CoAl, (110) film, about 8 Å thick by GGA-PBEsol -> vacuum work function 5.0 eV
TaNb in Cmme, (010) face, 4.7 Å thick film by AM05 -> vacuum work function 4.2 eV
V3CN2 in P-3m1, (10-10) face, 7.6 Å thick film by DFT-LDA -> vacuum work function 4.6 eV
Ta2W2CN3 in Imm2, (100) face, 5.8 Å thick film by r²SCAN -> vacuum work function 4.6 eV
CuAl4 in Immm, (110) face, 9.0 Å thick film by PW91 -> vacuum work function 4.0 eV
YMn2GeC in Cmcm, (100) surface, 5.6 Å film by GGA-PBEsol -> vacuum work function 4.0 eV
WMoSi4 in Cmmm, (010) surface, 7.8 Å film by GGA-PBE -> vacuum work function 4.4 eV
Ca3Au in Pnma, (100) face, 7.8 Å thick film by DFT-LDA -> vacuum work function 2.7 eV
InGa in Pm-3m, (110) face, 15.0 Å thick film by r²SCAN -> vacuum work function 4.1 eV
GaAl2, (001) film, about 9 Å thick ({111} on the underlying cubic axes), with Cd for the outermost Al by DFT-LDA -> vacuum work function 4.2 eV
rock-salt InAs in Fm-3m, (001) face, 14.4 Å thick film by GGA-PBE -> vacuum work function 4.6 eV [observed: InAs (zincblende, F-43m): work function 4.55 eV]
LiAuAsCl in Pmmn, (010) face, 11.9 Å thick film by GGA-PBEsol -> vacuum work function 4.8 eV
CuPt-ordered InGaSb2 in R3m, (11-20) face, 6.6 Å thick film by GGA-PBEsol -> vacuum work function 4.5 eV
AgAl in R-3m, (0001) face, 9.0 Å thick film by GGA-PBEsol -> vacuum work function 4.7 eV
NiSBr in Pmmn, atomically thin sheet, 1 monolayer by optB88-vdW -> vacuum work function 5.5 eV
MgZnO2 in R-3m, (11-20) surface, 4.6 Å film by GGA-PBE -> vacuum work function 4.6 eV
LiZrNbCu in Pmm2, (010) face, 6.5 Å thick film by DFT-LDA -> vacuum work function 3.7 eV
SrSnN2 in P4/nmm, (100) surface, 6.0 Å film by GGA-PBE -> vacuum work function 3.6 eV
beta-MoB in Cmcm, (001) face, 9.2 Å thick film by PW91 -> vacuum work function 4.2 eV
Cu3Au-type HfRh3, (111) face, 6.8 Å thick film by AM05 -> vacuum work function 4.4 eV
corundum-type V2O3 in R-3c, (0001) face, 9.6 Å thick film by GGA-PBE -> vacuum work function 3.3 eV [observed: V2O3 (R-3c): work function 4.9 eV (average for clean surface)]
TiOBr in Pmmn, sheet, 2 layers by vdW-DF-C09 -> vacuum work function 4.7 eV
δ′-Ti2N, (001) face, 8.8 Å thick film by GGA-PBEsol -> vacuum work function 3.6 eV
HgSnSe3 in P3m1, sheet, 2 layers by PBE+D3(BJ) (remark: doubtful) -> vacuum work function 5.9 eV